Compound  Space group  Theory  Result
MgSn4Se5  R-3m  SCAN+rVV10  density of states within about 0.2 eV of the Fermi energy 0.027 states/eV per atom
Co2 Fe1 Ga3  P4/mmm, tetragonal  AM05  density of states within about 0.2 eV of the Fermi energy 0.628 states/eV per atom; spin polarization around the Fermi energy -29.24 %; highest spin moment of any atom 0.278 μ_B